Calculated properties

| Formula | System | Method | Remark | Result |
|---|---|---|---|---|
| clean Ru(0001) | reaction SiH2(NEt2)2 → SiH(NEt2)2* + H* (SiH2(NEt2)2 = bis(diethylamino)silane) at a full inhibitor layer of aniline (bound by aniline → C6H6N* + ½ H2; 1.9 per nm²), 1.57 nm² surface unit cell | rev-vdW-DF2//r²SCAN+rVV10 | not checked against measurements | transition-state energy referenced to the reactants at infinite separation -1.90 eV; activation barrier from the adsorbed state 0.01 eV; reaction energy from the separated reactants to the adsorbed products -1.98 eV |
| TiN(100) (clean surface) | reaction Ru(tmm)(CO)3 → Ru(tmm)(CO)2* + CO* (Ru(tmm)(CO)3 = tricarbonyl(trimethylenemethane)ruthenium) at a full inhibitor layer of benzenethiol (bound by PhSH → C6H5S* + ½ H2; 2.8 per nm²), 1.78 nm² surface unit cell | r²SCAN+rVV10 | not checked against measurements; a higher saddle may lie on the way; from a constrained structure, not a true saddle; other bonds change too | transition-state energy referenced to the reactants at infinite separation 0.77 eV; ΔE_TS = E_TS(with inhibitor) − E_TS(without inhibitor), best site on each surface 1.54 eV |
| OH-terminated amorphous SiO2 (4.1 OH nm⁻²) | reaction O-H* + Ru(tmm)(CO)3 → O-Ru(CO)3(tmm·H)* (Ru(tmm)(CO)3 = tricarbonyl(trimethylenemethane)ruthenium) at a full inhibitor layer of pivalic acid (bound by tBuCOOH + OH* → C5H9O2* + H2O; 2.8 per nm²), 1.45 nm² surface unit cell | optB88-vdW//r²SCAN+rVV10 | not checked against measurements; one patch of a glass that a learned potential made; the slab has a lower form | transition-state energy referenced to the reactants at infinite separation 1.36 eV; activation barrier from the adsorbed state 2.25 eV; ΔE_TS = E_TS(with inhibitor) − E_TS(without inhibitor), best site on each surface 1.46 eV; reaction energy from the separated reactants to the adsorbed products 0.13 eV |
| amorphous Si3N4 surface with 4.3 NH2 nm⁻² and 4.3 NH nm⁻² | reaction [C5H7O2]* + Ru(EtCp)(NC4H4) → EtCp* + [C5H7O2]Ru(NC4H4) (Ru(EtCp)(NC4H4) = (ethylcyclopentadienyl)(pyrrolyl)ruthenium) at a full inhibitor layer of acetylacetone (enol) (bound by Hacac + NH2* → C5H7O2* + NH3; 3.4 per nm²), 1.16 nm² surface unit cell | rev-vdW-DF2//r²SCAN+rVV10 | not checked against measurements; from a constrained structure, not a true saddle; its edge-sharing tetrahedra may be unusually reactive; one patch of a glass that a learned potential made; the slab has a lower form | transition-state energy referenced to the reactants at infinite separation 6.63 eV; activation barrier from the adsorbed state 7.27 eV |
| OH-terminated amorphous TiO2 (4.1 OH nm⁻²) | reaction [C6H5N]H* + Ru(EtCp)2 → [C6H5N]Ru(EtCp)* + EtCpH (Ru(EtCp)2 = bis(ethylcyclopentadienyl)ruthenium) at a full inhibitor layer of aniline (bound by aniline + OH* → C6H6N* + H2O; 2.7 per nm²), less one molecule per cell,, 1.46 nm² surface unit cell | rev-vdW-DF2//r²SCAN+rVV10 | not checked against measurements; an unconfirmed saddle; one patch of a glass that a learned potential made | transition-state energy referenced to the reactants at infinite separation 1.34 eV; activation barrier from the adsorbed state 2.35 eV |
| clean C54-TiSi2(001) | reaction MoO2Br2 → MoOBr2* + O*, 1.57 nm² surface unit cell | r²SCAN+rVV10 | this method missed its lab check on barriers; a higher saddle may lie on the way; other bonds change too; the slab has a lower form | transition-state energy referenced to the reactants at infinite separation -5.56 eV |
| OH-terminated amorphous Al2O3 (7.2 OH nm⁻²) | reaction O-H* + AlMe2(OiPr) → O-AlMe2* + iPrOH (AlMe2(OiPr) = isopropoxodimethylaluminium) at a full inhibitor layer of acetylacetone (enol) (bound by Hacac + OH* → C5H7O2* + H2O; 3.6 per nm²), less one molecule per cell,, 1.11 nm² surface unit cell | r²SCAN+rVV10 | not checked against measurements; from a constrained structure, not a true saddle; one patch of a glass that a learned potential made; the slab has a lower form | transition-state energy referenced to the reactants at infinite separation -0.96 eV; activation barrier from the adsorbed state 0.52 eV; ΔE_TS = E_TS(with inhibitor) − E_TS(without inhibitor), best site on each surface 1.46 eV |
| clean W(110) | reaction [C3H7O]* + HfCl4 → Cl* + [C3H7O]HfCl3 at a full inhibitor layer of isopropanol (bound by iPrOH → C3H7O* + ½ H2; 4.0 per nm²), 1.48 nm² surface unit cell | optB88-vdW//r²SCAN+rVV10 | not checked against measurements; a higher saddle may lie on the way; an unconfirmed saddle | transition-state energy referenced to the reactants at infinite separation 0.74 eV; activation barrier from the adsorbed state 1.23 eV |
| hydroxylated monoclinic ZrO2(-111), with 4.5 bridging OH per nm² | reaction O-H* + Ru(EtCp)2 → O-Ru(EtCp)* + EtCpH (Ru(EtCp)2 = bis(ethylcyclopentadienyl)ruthenium) at a full inhibitor layer of bis(dimethylamino)dimethylsilane (bound by SiMe2(NMe2)2 + H* → SiC4H12N* + C2H7N; 2.3 per nm²), 1.33 nm² cell | rev-vdW-DF2//r²SCAN+rVV10 | not checked against measurements; from a constrained structure, not a true saddle; the reference layer relaxed to a lower form | transition-state energy referenced to the reactants at infinite separation 6.39 eV; activation barrier from the adsorbed state 6.92 eV; ΔE_TS = E_TS(with inhibitor) − E_TS(without inhibitor), best site on each surface 5.51 eV |
| amorphous HfO2 with 6.7 OH per nm² | reaction O-H* + HfCp(NMe2)3 → O-Hf(C5H5)(NMe2)2* + HNMe2 (HfCp(NMe2)3 = (cyclopentadienyl)tris(dimethylamido)hafnium) at a full inhibitor layer of pivalic acid (bound by tBuCOOH + OH* → C5H9O2* + H2O; 3.3 per nm²), 1.19 nm² cell | r²SCAN+rVV10 | not checked against measurements; a surface atom is drawn up, over an unknown barrier; an unconfirmed saddle; one patch of a glass that a learned potential made | transition-state energy referenced to the reactants at infinite separation 2.05 eV; activation barrier from the adsorbed state 2.71 eV; ΔE_TS = E_TS(with inhibitor) − E_TS(without inhibitor), best site on each surface 3.78 eV |
| OH-terminated amorphous Ta2O5 (4.7 OH nm⁻²) | reaction [C4H9O3P]H* + Ru(EtCp)2 → [C4H9O3P]Ru(EtCp)* + EtCpH (Ru(EtCp)2 = bis(ethylcyclopentadienyl)ruthenium) at a full inhibitor layer of butylphosphonic acid (bound by BuPO3H2 + OH* → PC4H10O3* + H2O; 4.7 per nm²), 1.27 nm² surface unit cell | rev-vdW-DF2//r²SCAN+rVV10 | not checked against measurements; from a constrained structure, not a true saddle; one patch of a glass that a learned potential made; the slab has a lower form | transition-state energy referenced to the reactants at infinite separation 5.53 eV; activation barrier from the adsorbed state 6.15 eV |
| clean Cu(111) | reaction Ru(EtCp)2 → C14H17Ru* + H* (by C-H scission; Ru(EtCp)2 = bis(ethylcyclopentadienyl)ruthenium) at a full inhibitor layer of butanethiol (bound by BuSH → C4H9S* + ½ H2; 6.1 per nm²), less one molecule per cell,, 1.48 nm² surface unit cell | rev-vdW-DF2//r²SCAN+rVV10 | not checked against measurements; an unconfirmed saddle | transition-state energy referenced to the reactants at infinite separation 1.96 eV; activation barrier from the adsorbed state 2.64 eV; ΔE_TS = E_TS(with inhibitor) − E_TS(without inhibitor), best site on each surface 1.62 eV |